A neutral Ti vacancy in SrCaTi2O6 (I-42m) (40-atom cell) was studied in PBE+U (remark: doubtful: the moment doesn't fit the electron count, so bands are partly filled on this k-mesh), where its net spin moment of the cell equals 2.76 μB and its largest spin moment on one atom equals 0.350 μB.
Within LDA, Sn substituting for Sb in paraelectric SbSI (Pnma) (1 in 8) (remark: doubtful: the moment doesn't fit the electron count, so bands are partly filled on this k-mesh) is found to have a net spin moment of the cell of 0.667 μB and a largest spin moment on one atom of 0.166 μB.
Within PBEsol0, a neutral N monovacancy (site 3 of 4) in AlGa$_{3}$N$_{4}$ (No. 156) (32-atom cell) (remark: doubtful) is found to have a net spin moment of the cell of 0.500 μB and a largest spin moment on one atom of 0.026 μB.
Within PBE, a neutral Mn monovacancy in MnS (No. 166) (28-atom cell) (remark: doubtful: the moment doesn't fit the electron count, so bands are partly filled on this k-mesh) is found to have a net spin moment of the cell of 3.817 μB and a largest spin moment on one atom of 4.126 μB.
A neutral Rb monovacancy in CsRbKCrF$_{6}$ (No. 216) (40-atom cell) was studied in r²SCAN, where its net spin moment of the cell equals 11 μB and its largest spin moment on one atom equals 2.632 μB.
A neutral P vacancy in alpha-Sr3P2O8 (R-3m) (52-atom cell) was studied in PBE, where its net spin moment of the cell equals 1 μB and its largest spin moment on one atom equals 0.387 μB.
Within PBEsol, substitutional F on the O site (3-fold site) in TiO$_{2}$ (No. 62) (12.5% F) (remark: doubtful: the moment doesn't fit the electron count, so bands are partly filled on this k-mesh) is found to have a net spin moment of the cell of 0.750 μB and a largest spin moment on one atom of 0.216 μB.
Mn substituting for Li in Li2ZnOSe (P4/mmm) (1 in 16) was studied in PBE (remark: doubtful: the moment doesn't fit the electron count, so bands are partly filled on this k-mesh), where its net spin moment of the cell equals 4.975 μB and its largest spin moment on one atom equals 3.753 μB.
Substitutional C on the N site (site 2 of 6) in AlB$_{5}$N$_{6}$ (No. 8) (1 in 18) was studied in r²SCAN+rVV10 (remark: doubtful), where its net spin moment of the cell equals 1 μB.
Within PBE, a neutral interstitial H atom in HfZrSi$_{2}$O$_{8}$ (No. 119) (36-atom cell) (remark: doubtful: the moment doesn't fit the electron count, so bands are partly filled on this k-mesh) is found to have a net spin moment of the cell of 0.806 μB and a largest spin moment on one atom of 0.432 μB.
Within r²SCAN, substitutional As on the S site in rock-salt MgS (No. 225) (1 in 27) is found to have a net spin moment of the cell of 1 μB and a largest spin moment on one atom of 0.323 μB.
Neutral antisite In on the S sublattice in In$_{2}$SeS (No. 164) (under -1.5% of biaxial strain in the (0001) plane, 32-atom cell) was studied in LDA (remark: doubtful), where its net spin moment of the cell equals 0.000 μB and its largest spin moment on one atom equals 0.000 μB.
Sn substituting for Mn in LiMnO2 (P2/c) (1 in 8) was studied in mBJ, where its net spin moment of the cell equals 3 μB and its largest spin moment on one atom equals 3.820 μB.
Within r²SCAN, substitutional Fe on the Zn site (site 2 of 2) in MgZn$_{4}$O$_{5}$ (No. 44) (12.5% Fe) (remark: doubtful: the moment doesn't fit the electron count, so bands are partly filled on this k-mesh) is found to have a net spin moment of the cell of 4.281 μB and a largest spin moment on one atom of 3.703 μB.
Within PBE+D3(BJ), a neutral In vacancy in InGaS2 (P63mc) (under +1.5% of biaxial strain in the (0001) plane, 32-atom cell) (remark: doubtful: the moment doesn't fit the electron count, so bands are partly filled on this k-mesh) is found to have a net spin moment of the cell of 0.891 μB and a largest spin moment on one atom of 0.129 μB.
A neutral Mg monovacancy in MgO (No. 225) (54-atom cell) was studied in LDA, where its net spin moment of the cell equals 1.994 μB and its largest spin moment on one atom equals 0.179 μB.
Within PBE+D3(BJ), a neutral As monovacancy in TiAsCl (No. 156) (under +1% of biaxial strain in the (0001) plane, 27-atom cell) is found to have a net spin moment of the cell of 3 μB and a largest spin moment on one atom of 0.469 μB.
A neutral O interstitial in KFeCl4 (P21/c) (24-atom cell) was studied in r²SCAN, where its net spin moment of the cell equals 20 μB and its largest spin moment on one atom equals 3.903 μB.
Within PBEsol, a neutral La vacancy (site 1 of 3) in La3YO6 (P3m1) (40-atom cell) is found to have a net spin moment of the cell of 3 μB and a largest spin moment on one atom of 0.242 μB.
A neutral Na monovacancy in NaH (No. 139) (under +0.5% of biaxial strain in the (001) plane, 32-atom cell) was studied in PBEsol, where its net spin moment of the cell equals 1 μB and its largest spin moment on one atom equals 0.025 μB.
Within rev-vdW-DF2, Ti substituting for Sc in Sc2Ge2S5 (P-3m1) (1 in 8) (remark: doubtful) is found to have a net spin moment of the cell of 1 μB and a largest spin moment on one atom of 0.652 μB.
Substitutional Fe on the Co site (site 2 of 2) in LiCo$_{2}$O$_{4}$ (No. 10) (25% Fe) was studied in HSE06, where its net spin moment of the cell equals 3 μB and its largest spin moment on one atom equals 2.889 μB.
Within r²SCAN, a neutral N interstitial in InGa$_{4}$AlN$_{6}$ (No. 8) (36-atom cell) is found to have a net spin moment of the cell of 1 μB and a largest spin moment on one atom of 0.255 μB.
Within vdW-DF-cx, Br substituting for S (site 2 of 3) in HfSnS3Se (P3m1) (1 in 12) (remark: doubtful) is found to have a net spin moment of the cell of 0.366 μB and a largest spin moment on one atom of 0.075 μB.